LaPd4Ga8 (I4/mmm) was studied in r²SCAN, where its free-carrier plasma energy without interband screening equals 4.59 eV, its lowest of the three principal unscreened plasma energies equals 3.81 eV, its energy of the lowest-lying plasmon equals 14.19 eV, its localised surface plasmon Q factor (−ε1/ε2) for 633 nm light equals 0.17, its solar absorptance αs (opaque) equals 37 % and its visible transmittance T_vis at a film thickness of 10 nm equals 19 %.
Within r2SCAN+U, Ba3Cr2O8 (Cc) is found to have an opposite-spin valence band edge below the VBM of 2.42 eV and an energy of the other spin channel's band edge above the conduction band minimum of 0.80 eV.
La3Co2Ge7 (Cmmm) was studied in r²SCAN (remark: metallic, and in good metals electrons carry most of the heat), where its bulk-to-shear modulus ratio equals 1.71, its compressional wave velocity equals 4.71 km/s, its sound velocity vT (shear mode) equals 2.70 km/s, its mean sound velocity vm equals 3.00 km/s, its Debye temperature equals 329 K and its amorphous limit of the lattice thermal conductivity equals 0.76 W m⁻¹ K⁻¹.
Within r²SCAN, Ru2Ge (Pnma) is found to have a NN Ru–Ge separation of 2.50 Å.
Within r2SCAN+U, SrCaNiWO6 (Pc) is found to have an energy above hull (E_hull) of 12 meV atom⁻¹ and a ρ_calc of 6.49 g/cm³.
Zr3Be2B4 (C2/m) was studied in r²SCAN, where its theoretical bandgap energy equals 0.00 eV.
La2Rh4GaSn3 (P-4m2) was studied in r²SCAN, where its density of electronic states at εF equals 0.68 per eV per atom.
Within r²SCAN, Ti3Ta2Ge3 (P63/mcm) is found to have an electronic density of states N(EF) with SO coupling of 0.61 per eV per atom.